Simulation summary

the (110) SrCaAuAg surface [F-43m] (5.2 Å thick film) was studied in HSE06 hybrid DFT, where its WF equals 2.39 eV.
Within GGA-PBEsol, the (10-10) CoNi3 surface [R-3m] (4.9 Å thick film) is found to have a WF of 4.82 eV.
Within HSE06 hybrid DFT, the (100) surface of Ni2CuIn [I-4m2] (7.5 Å film) is found to have a WF of 4.36 eV.
Within DFT-LDA, the (10-10) KBiTe2 surface [R-3m] (3.9 Å thick film) is found to have a WF of 4.51 eV.